1. rhombohedral CrMgN2 in No. 166: DFT (r2SCAN) relative energy of the chalcopyrite form 54 meV per atom
2. rhombohedral ZnTiN2 (zinc titanium nitride) in No. 166: DFT (r2SCAN) relative energy of the chalcopyrite form -101 meV per atom
3. monoclinic AuHgTe2 in No. 12: r2SCAN+rVV10 relative energy of the chalcopyrite form 57 meV per atom